r2SCAN+rVV10 gives a shorted FeCAP made of (001)-oriented Pca21 Hf0.5Zr0.5O2 and Au(110) electrodes (8-cation-plane ordered-alloy film, fcc Au electrodes strained to the film's in-plane lattice, abrupt monodomain model, P referenced to cubic fluorite, interface at the head of P) (remark: not checked against measurements; the electrode is strained by up to 6.0%; an electrode reconstructed) an interfacial Zr–Au contact density (Zr in the film, Au in the electrode) of 11.4 per nm², a closest Zr(film)···Au(electrode) contact of 2.89 angstrom, an avg. contact length, film Zr to electrode Au of 3.23 angstrom, an interfacial Hf–Au contact density (Hf in the film, Au in the electrode) of 11.4 per nm², a closest Hf(film)···Au(electrode) contact of 2.92 angstrom and an avg. contact length, film Hf to electrode Au of 3.24 angstrom.